Simulation summary

AgMgBaGe2 [I-4m2, #119] by PET-OMAD-S (machine-learned potential) → bulk modulus B0 54 GPa
HfTaS3Se [Pm] by r²SCAN → DOS near EF (about ±0.2 eV) 0.339 states/eV per atom
Pb7SeTe6 [I4/mmm], neutral Te-on-Pb antisite (site 2 of 4), 28-atom cell, from the pure elements by SevenNet-0 (machine-learned potential) → formation energy 1.11 eV
Co2IrV2 [P4/mbm, #127] by PET-OMat-S (machine-learned potential) → cell volume per atom 12.3 Å3/atom
Cu3K2Se4O12 [P-1, #2], neutral O-site vacancy (site 3 of 6), 42-site supercell by r²SCAN → average nearest-neighbor outward relaxation at the defect site -0.024 angstrom, maximum host-atom displacement 0.417 angstrom
KTl2Br3 [Immm] by GGA-PBEsol → hole eff. mass (directional harmonic avg.) 0.605 m0, G_VRH 7.53 GPa, Young's modulus (Voigt–Reuss–Hill average) 19.95 GPa, isotropic Poisson ratio (VRH) 0.325, vL (polycrystal) 2.320 km/s
Ti3Se [Cmcm, #63] by MACE-MPA-0 (machine-learned potential) (remark: without LO-TO splitting) → maximum zone-center phonon frequency (no LO-TO splitting) 232 cm^-1
GaBa2Se [Cmcm, #63], (001) surface, t_film = 9.1 Å by vdW-DF-cx (remark: doubtful: it includes the strain energy of another functional's geometry) → E_surf 0.77 J/m²
BiV5Zr6C2 [R3m, #160], pair arrangement: intermediate by r²SCAN (remark: doubtful: the reference from which the result counts may be unsound) → E_int of the pair (< 0 for attraction) 0.053 eV
PdNb2Zr2 [I4/mmm, #139], (101) surface, t_film = 9.8 Å by BEEF-vdW (remark: doubtful: it includes the strain energy of another functional's geometry) → E_surf 2.21 J/m²
RhPt8Pd2 [C2/m], (100) surface, 20.3 Å film by HSE12s → calculated Eg 0.00 eV
Sc2Pt8As [P4/mmm], neutral Sc vacancy, 33-atom cell by BEEF-vdW → DOS near EF (about ±0.4 eV) 0.578 states/eV per atom